SCAN+rVV10 run on RbMgSbI6 (P312) finished: mean atomic volume = 44.1 A^3/atom
N12 run on zirconium germanate (ZrGeO₄) (Cmmm) finished: hole effective mass mh* harmonically averaged over directions = 1.830 m_e, polycrystalline shear modulus in the Voigt-Reuss-Hill approximation = 111.7 GPa, Young's modulus (Voigt–Reuss–Hill average) = 286.6 GPa, VRH Poisson's ratio = 0.283, polycrystalline P-wave velocity = 7.999 km/s
SevenNet-0 (machine-learned potential) run on Ca2TlIO6 (R3) finished: lowest optical-branch frequency at the BZ center (negative for an imaginary mode) = 51.07 1/cm
DFT-LDA run on indium phosphate (InPO₄) (I4̄) (remark: doubtful: it includes the strain energy of another functional's geometry) finished: relative energy vs. the I41/amd polymorph = 110.1 meV/atom
OFR2 run on YScAu (I4mm) finished: mean atomic volume = 23.6 A^3/atom
DFT-LDA run on sodium silicide (NaSi) (P3m1) (remark: doubtful: it includes the strain energy of another functional's geometry) finished: formation energy per atom = 0.01 eV per atom
PBEsol+DMFT run on rhombohedral perovskite LaCuO₃, -1.5% equibiaxial strain in (101̄0), other strain components zero finished: maximum PM-phase persistent d-shell moment = 0.109 Bohr magnetons, instantaneous d-shell moment (maximum over sites) = 0.942 Bohr magnetons, m*/m_band = 1.302
DFT-LDA run on Al₄NP₂Bi (P4̄m2) finished: bulk modulus B0 = 88 GPa
DD-RSH-CAM run on ordered Hg₀.₂₅Mg₀.₇₅Te₀.₅Se₀.₅ (Amm2) finished: calculated E_gap = 2.10 eV
r2SCAN meta-GGA run on LaYIn₂S₆ (Pmn2₁) finished: formation energy per atom = -1.61 eV per atom
r2SCAN meta-GGA run on Mg₂ZnAsClI₂ (Pm) finished: mass per unit volume = 3.518 g/cm^3, average nearest-neighbor distance = 2.522 Å, unit-cell parameter a = 7.152 Å, lattice parameter b = 4.191 Å, cell length c = 7.531 Å, lattice angle β of the conventional cell = 91.28 degrees
EV93 run on InGa₂Al₃Sb₆ (P3m1) finished: hole effective mass mh* harmonically averaged over directions = 0.147 m_e
HSE06 hybrid DFT run on TiIrCdAl (F-43m) finished: calculated E_gap = 0.65 eV
r²SCAN+D3(BJ) run on spinel copper(II) gallate (Fd3̄m) finished: DOS near EF (about ±0.4 eV) = 0.421 states/eV per atom, near-EF spin polarization = -97.37 %, highest spin moment of any atom = 0.661 Bohr magnetons
DFT (PBEsol) run on ordered In₀.₅Al₀.₅As₀.₂₅Sb₀.₇₅ (P4̄m2), using the In₂Al₂PSb₃ cell parameters (remark: without LO-TO splitting) finished: top zone-centre optical mode = 334 1/cm
PBEsol+D3(BJ) run on Be2AuGaSe4 (I-42m) finished: CBM effective mass = 0.14 m_e